Simulation summary

compound & space group & system & method & remark & result \\
\hline
TiN & Fm-3m & free-standing 1.84 nm diameter [110] nanowire, 84 atoms per repeat, as Ti42N42, 300 K, current along the wire, by projection on atomic spheres & r2SCAN meta-GGA & magnetic here, unlike the bulk, perhaps spuriously; the k-mesh may miscount a channel & share of the ballistic conductance (on the undercoordinated atoms) 36.0 % \\
IrSi (iridium monosilicide) & Pnma, orthorhombic & free-standing (101) slab, 0.83 nm thick,, 12-atomic-layer slab, Ir-terminated on both sides, unrelaxed spacing of 0.21 Å to the subsurface Si layer, T = 300 K, transport along [010], projected onto atomic spheres & r2SCAN meta-GGA & magnetic here, unlike the bulk, perhaps spuriously; functionals differ widely on its moments & share of the ballistic conductance (layer 7 from the top, Ir) 25.9 %; share of the ballistic conductance (layer 8 from the top, Si) 1.4 %; share of the ballistic conductance (layer 9 from the top, Si) 1.0 %; share of the ballistic conductance (layer 10 from the top, Si) 1.8 %; share of the ballistic conductance (layer 11 from the top, Si) 2.1 %; share of the ballistic conductance (layer 12 from the top, Ir) 17.8 % \\